Calculated properties

TiTaSi₄ (Amm2, orthorhombic) was studied in PBEsol, where its D_calc equals 6.627 g/cm3, its average nearest-neighbor distance equals 2.502 angstrom, its lattice parameter a equals 3.572 angstrom, its cell parameter along the b axis equals 3.527 angstrom, its lattice parameter c equals 13.57 angstrom and its average nearest-neighbor distance at the 10-coordinate Ta site equals 2.696 angstrom.
Within BLYP, MgCd₃Zn₂Te₆ (P3m1, trigonal) is found to have an enthalpy of formation of -0.6 eV/atom.
perovskite thallium manganese trifluoride was studied in LDA, where its total magnetic moment per atom equals 0.0 μ_B/atom.
Within PET-OMAD-S (machine-learned potential), Ru2ClBr5 (Amm2) (remark: doubtful: it includes the strain energy of another functional's geometry) is found to have an enthalpy of formation of -0.5 eV/atom.